Mg2Y3 (P4/mmm), neutral Mg vacancy (site 1 of 2), 40-atom cell, Y-rich
functional: PBEsol
defect formation enthalpy ΔHf: 1.41 eV

RhSrO6I (P312), neutral interstitial F atom, 27-atom supercell, elemental reference states
functional: PBEsol
defect formation enthalpy ΔHf: -0.48 eV

GaNiTlF6 (P312), neutral Tl self-interstitial, 27-atom supercell, elemental reference states
functional: HSE06
remark: doubtful: it includes the strain energy of another functional's geometry
defect formation enthalpy ΔHf: 2.57 eV

ordered Hf0.75Zr0.25P (P3m1), neutral Hf-on-Zr antisite, 32-atom supercell, elemental reference states
functional: r2SCAN
defect formation enthalpy ΔHf: 0.26 eV

FeLaSi3 (I4mm), neutral Fe self-interstitial, 25-atom supercell, elemental reference states
functional: WC
remark: doubtful: it includes the strain energy of another functional's geometry
defect formation enthalpy ΔHf: 0.66 eV

Mn2FeGa (P4/mmm), neutral Mn-on-Fe antisite, 32-atom cell, from the pure elements
functional: r2SCAN
remark: doubtful: it relaxed to a cell whose proportions differ from the given one's by over 8%
defect formation enthalpy ΔHf: 0.17 eV

V4MoCr3 (Pmmm), neutral Cr-on-Mo antisite, 32-atom cell, from the pure elements
functional: vdW-DF-cx
remark: doubtful: it includes the strain energy of another functional's geometry
defect formation enthalpy ΔHf: 0.09 eV

Nb4Ta2As3P3 (Cm), neutral P-on-As antisite (next to 2 Nb and 4 Ta), 36-atom supercell, elemental reference states
functional: PBEsol
defect formation enthalpy ΔHf: -0.75 eV